Computed values

the BaO(100) [Fm3̄m]/RbF(100) [Fm3̄m] heterojunction was studied in r2SCAN+rVV10 with HSE06 band edges, where its valence offset (film less substrate) equals 3.85 eV and its conduction offset (film less substrate) equals -0.669 eV. Within r2SCAN+rVV10 with HSE06 band edges, the ZnSe(110) [F4̄3m]/NiFe₂O₄(100) [Imma] [spinel (110)] heterojunction is found to have a valence offset (film less substrate) of 0.580 eV and a conduction offset (film less substrate) of 0.408 eV. Within r2SCAN+rVV10 with HSE06 band edges, the AlTaO₄(010) [Pbcn]/SnO₂(110) [P4₂/mnm] heterojunction is found to have a valence offset (film less substrate) of 1.87 eV and a conduction offset (film less substrate) of 4.00 eV. the LaAlO₃(112̄0) [R3̄c]/CuCl(110) [F4̄3m] heterojunction was studied in r2SCAN+rVV10 with HSE06 band edges, where its valence offset (film less substrate) equals -1.97 eV and its conduction offset (film less substrate) equals 0.906 eV. Fm-3m CaF2(111) on Cmcm AgCuS(001) was studied in r2SCAN+rVV10 with HSE06 band edges, where its valence offset (film less substrate) equals -4.75 eV and its conduction offset (film less substrate) equals 3.61 eV. Within r2SCAN+rVV10 with HSE06 band edges, the CaMgC₂O₆(101̄4) [R3̄]/BeS(100) [F4̄3m] heterojunction is found to have a valence offset (film less substrate) of -3.03 eV and a conduction offset (film less substrate) of 0.0849 eV. Within r2SCAN+rVV10 with HSE06 band edges, P63/mmc InGaO3(11-20) on I-42d AgGaSe2(101) is found to have a valence offset (film less substrate) of -2.18 eV and a conduction offset (film less substrate) of -0.274 eV. the Cu₂ZnGeS₄(103) [I4̄2m]/Ba₄Sb₂O(101) [I4/mmm] heterojunction, coincidence cell 2 was studied in r2SCAN+rVV10 with HSE06 band edges, where its valence offset (film less substrate) equals -0.437 eV and its conduction offset (film less substrate) equals 0.269 eV.